wurtzite aluminum nitride (space group P63mc, No. 186), Au-for-Al substitution, spin magnetic moments of 3 and 2 μB in charge states +1 and 0, respectively by r²SCAN (remark: such values missed their lab check) → emission width at 0 K (electron capture at charge +1) 0.40 eV
silicon-I, Pt–Bi complex (Pt_Si–Bi_Si), net spin moment: 1 μB for charge 0, 0 μB for charge -1, metastable defect configuration for charge -1 by HSE (remark: the spin is unsure; such values missed their lab check) → emission width at 0 K (electron capture at charge 0) 0.08 eV, emission width at 0 K (hole capture at charge -1) 0.08 eV
α-alumina, H–C complex (H_i–C_O), spin magnetic moments of 1 and 0 μB in charge states 0 and -1, respectively by HSE (remark: such values missed their lab check) → emission width at 0 K (electron capture at charge 0) 0.79 eV, emission width at 0 K (hole capture at charge -1) 0.70 eV
ordered Hf0.5Zr0.5O2 (space group Pc, No. 7), vacancy–Ga complex (V_O–Ga_Hf), O position, neighbour shell 2 Hf + 1 Zr averaging 2.11 Å, spin moment 0 μB at q = -1, 1 μB at q = -2 by DD-r²SCAN (remark: the host also self-traps holes; such values missed their lab check) → emission width at 0 K (hole capture at charge -2) 0.41 eV
baddeleyite-type hafnium oxide, W–Si complex (W_Hf–Si_Hf), net spin moment: 1 μB for charge -1, 2 μB for charge -2, metastable defect configuration for charge -2 by HSE (remark: may be a broken-symmetry spin state; the host also self-traps holes; such values missed their lab check) → emission width at 0 K (hole capture at charge -2) 0.58 eV
beta-silicon nitride, Si–Mg complex (Si_N–Mg_Si), N site type: 3 × Si at mean 1.73 Å, spin polarization 0 μB at q = +1 and 1 μB at q = 0 by DD-r²SCAN (remark: such values missed their lab check) → emission width at 0 K (electron capture at charge +1) 0.57 eV, emission width at 0 K (hole capture at charge 0) 0.55 eV
zinc-blende aluminum arsenide (space group F-43m, No. 216), vanadium-for-Al substitution, spin magnetic moments of 2 and 3 μB in charge states 0 and -1, respectively by HSE (remark: such values missed their lab check) → emission width at 0 K (electron capture at charge 0) 0.15 eV, emission width at 0 K (hole capture at charge -1) 0.16 eV
beta-gallium oxide, vacancy–Hf complex (V_Ga–Hf_Ga), Ga sites: CN = 4 to O, d_avg = 1.84 Å, and CN = 4 to O, d_avg = 1.84 Å, M = 1 μB (q = -1), 0 μB (q = -2), metastable at q = -1 by DD-r²SCAN (remark: it has rearranged away from the named sites; one charge is never the lowest (negative U); such values missed their lab check) → emission width at 0 K (electron capture at charge -1) 0.60 eV
ZnTe (space group F-43m), Sn on Zn's site, net spin 1 μB at charge +1 and 0 μB at charge 0 by HISS (remark: such values missed their lab check) → emission width at 0 K (electron capture at charge +1) 0.17 eV, emission width at 0 K (hole capture at charge 0) 0.15 eV
4H-silicon carbide (space group P63mc, No. 186), Mg–B complex (Mg_Si–B_Si), on two quasi-cubic Si lattice sites, total spin moment 1 μB in the -2 charge state and 0 μB in the -3 charge state, a metastable rather than ground state in the -3 charge state by r²SCAN (remark: the pair isn't bound at some charges; such values missed their lab check) → emission width at 0 K (hole capture at charge -3) 0.38 eV
diamond (carbon), Pd at a substitutional site, spin magnetic moments of 2 and 3 μB in charge states 0 and -1, respectively by HSE (remark: the spin is unsure; such values missed their lab check) → emission width at 0 K (electron capture at charge 0) 0.20 eV, emission width at 0 K (hole capture at charge -1) 0.22 eV
tetragonal rutile tin dioxide, S-for-O substitution, spin magnetic moments of 1 and 0 μB in charge states +1 and 0, respectively by HSE (remark: one charge is never the lowest (negative U); such values missed their lab check) → emission width at 0 K (electron capture at charge +1) 0.44 eV
zinc-blende GaAs (space group F-43m), interstitial W, net spin 1 μB at charge +1 and 0 μB at charge 0 by HSE (remark: such values missed their lab check) → emission width at 0 K (electron capture at charge +1) 0.11 eV, emission width at 0 K (hole capture at charge 0) 0.12 eV
InGaZnO4 (IGZO) (space group P2/m, No. 10), vacancy–W complex (V_Ga–W_In), ordered cation arrangement, at the In site with 6 O nearest neighbours, mean distance 2.19 Å, net magnetization 2 μB in charge state +2 and 1 μB in charge state +1 by HISS (remark: such values missed their lab check) → emission width at 0 K (electron capture at charge +2) 0.51 eV
alpha-quartz silica (space group P3221, No. 154), Tc-for-Si substitution, spin magnetic moments of 3 and 4 μB in charge states 0 and -1, respectively by r²SCAN (remark: such values missed their lab check) → emission width at 0 K (electron capture at charge 0) 0.56 eV, emission width at 0 K (hole capture at charge -1) 0.61 eV
monoclinic ZrO2 (space group P21/c), Cu on Zr's site, net spin 1 μB at charge 0 and 0 μB at charge -1 by DD-r²SCAN (remark: the spin is unsure; a lower electronic state was found; such values missed their lab check) → emission width at 0 K (electron capture at charge 0) 0.62 eV
wurtzite gallium nitride (space group P63mc, No. 186), Si–Ca complex (Si_Ga–Ca_Ga), spin magnetic moments of 1 and 0 μB in charge states +1 and 0, respectively by HISS (remark: such values missed their lab check) → emission width at 0 K (electron capture at charge +1) 0.44 eV
rutile titanium dioxide (space group P42/mnm, No. 136), Os-for-Ti substitution, spin magnetic moments of 3 and 2 μB in charge states +1 and 0, respectively by DD-r²SCAN (remark: depends on the cell's size; the host also self-traps holes; such values missed their lab check) → emission width at 0 K (hole capture at charge 0) 0.52 eV